Task: estimate the r2SCAN-D4//ωB97X-D3(BJ) result for the gas-phase dissociation Sc(NH2)(NEtMe)2 → Sc(NH2)(NEtMe) + NEtMe (remark: not checked against measurements).
Answer: bond dissociation energy at 0 K 3.51 eV